Simulation summary

| compound | space group | system | functional | remark | result |
|---|---|---|---|---|---|
| FeCoAl2 | P4/mmm | Pt substituting for Co, 1 in 8 | MS-PBEl | - | density of states N(E) averaged over approximately EF ± 0.4 eV 0.695 states/eV per atom; total magnetization of the cell 0.002 μ_B; largest single-site spin moment (m_max) 0.012 μ_B |
| CaLa2Ni4Ga2 | C2/m | - | PBEsol | - | density of states N(E) averaged over approximately EF ± 0.4 eV 0.660 states/eV per atom |
| Sr2Cu | C2/m | neutral O in an interstitial position, 36-site supercell | HSE06 | - | density of states N(E) averaged over approximately EF ± 0.4 eV 0.623 states/eV per atom |
| Au2CuSn | R3m | Zn substituting for Au (11-fold site), 12.5% Zn | HSE06 | - | density of states N(E) averaged over approximately EF ± 0.4 eV 0.282 states/eV per atom |
| La2Cu4Ge3As | P4mm | Si substituting for Ge (site 1 of 3), 1 in 9 | r2SCAN | - | density of states N(E) averaged over approximately EF ± 0.4 eV 0.212 states/eV per atom |
| Y6SiTe3S2 | C2/m | neutral S-site vacancy, 36-site supercell | PBEsol | - | density of states N(E) averaged over approximately EF ± 0.4 eV 0.406 states/eV per atom |
| inverse Heusler Fe2CoGe | - | Ni atom occupying a Co lattice site, site fraction 1/8 | vdW-DF2 | - | density of states N(E) averaged over approximately EF ± 0.4 eV 0.687 states/eV per atom; spin polarization near EF -14.55 %; total magnetization of the cell 40.42 μ_B; largest single-site spin moment (m_max) 2.586 μ_B |
| Mn2PtNi9 | Cmmm | neutral Pt antisite on the Ni site (site 4 of 4), 24-site supercell | r2SCAN | - | density of states N(E) averaged over approximately EF ± 0.4 eV 0.801 states/eV per atom; spin polarization near EF -51.66 %; total magnetization of the cell 28.27 μ_B; largest single-site spin moment (m_max) 3.690 μ_B |
| VPt3Se6Te2 | P-3m1 | Bi atom occupying a Pt lattice site (next to 6 Te), site fraction 1/9 | rVV10 | - | density of states N(E) averaged over approximately EF ± 0.4 eV 0.451 states/eV per atom; spin polarization near EF 48.26 %; total magnetization of the cell 3.889 μ_B; largest single-site spin moment (m_max) 1.541 μ_B |
| MnCr2GeSe6 | R3 | neutral Cr vacancy (site 1 of 2), 30-atom cell | PBEsol | - | density of states N(E) averaged over approximately EF ± 0.4 eV 0.378 states/eV per atom; spin polarization near EF 30.91 %; total magnetization of the cell 21.78 μ_B; largest single-site spin moment (m_max) 3.096 μ_B |
| LiCo2O4 | Fd-3m | neutral O vacancy, 28-atom cell | LDA | - | density of states N(E) averaged over approximately EF ± 0.4 eV 0.875 states/eV per atom; spin polarization near EF -41.52 %; total magnetization of the cell 3.776 μ_B; largest single-site spin moment (m_max) 0.543 μ_B |
| AuAg2Sn | P4/mmm | Cd atom occupying a Sn lattice site, site fraction 1/8 | HSE06 | - | density of states N(E) averaged over approximately EF ± 0.4 eV 0.261 states/eV per atom |
| ZrTe | P-6m2 | - | LDA | - | density of states N(E) averaged over approximately EF ± 0.4 eV 0.298 states/eV per atom |
| Sc3FeIn3Ge2 | P31m | neutral Sc antisite on the Ge site, 27-site supercell | r2SCAN | - | density of states N(E) averaged over approximately EF ± 0.4 eV 0.593 states/eV per atom |
| Sc3O | P6322 | - | LDA | - | density of states N(E) averaged over approximately EF ± 0.4 eV 1.280 states/eV per atom |
| IrCo2Al3 | P4/mmm | neutral Ir antisite on the Al site (next to 6 Al and 8 Co), 24-site supercell | r2SCAN | - | density of states N(E) averaged over approximately EF ± 0.4 eV 0.329 states/eV per atom; spin polarization near EF 12.37 %; total magnetization of the cell 7.445 μ_B; largest single-site spin moment (m_max) 1.101 μ_B |
| ZrPtAl | P-62c | Au atom occupying a Pt lattice site (next to 6 Al and 3 Zr), site fraction 1/12 | r2SCAN+SOC | - | density of states N(E) averaged over approximately EF ± 0.4 eV 0.394 states/eV per atom |
| NbWAl6 | C2/m | - | PBEsol | - | density of states N(E) averaged over approximately EF ± 0.4 eV 0.386 states/eV per atom |
| Sn5Ge7 | P-4m2 | In substituting for Ge (site 4 of 4), 1 in 14 | optB88-vdW | - | density of states N(E) averaged over approximately EF ± 0.4 eV 0.185 states/eV per atom |
| Sc19NbGe12 | P312 | - | PBEsol | doubtful: the average over energy may be far from the value at the Fermi level itself, and can even change the other way | density of states N(E) averaged over approximately EF ± 0.4 eV 0.709 states/eV per atom |
| BaLa3In2 | Pmc21 | Sn atom occupying an In lattice site (10-fold site), site fraction 1/8 | r2SCAN | - | density of states N(E) averaged over approximately EF ± 0.4 eV 0.954 states/eV per atom |
| ordered TiPtS0.5Se3.5 | P3m1 | neutral S antisite on the Se site (site 2 of 7), 36-site supercell | r2SCAN+D3(BJ) | - | density of states N(E) averaged over approximately EF ± 0.4 eV 0.315 states/eV per atom |
| CaLaAg4Si4 | P4/mmm | Sb atom occupying a Si lattice site (site 1 of 2), site fraction 1/16 | optB88-vdW | - | density of states N(E) averaged over approximately EF ± 0.4 eV 0.281 states/eV per atom |
| CsCl-type RuAl | - | Mg atom occupying a Ru lattice site, site fraction 1/32 | r2SCAN | - | density of states N(E) averaged over approximately EF ± 0.4 eV 0.697 states/eV per atom |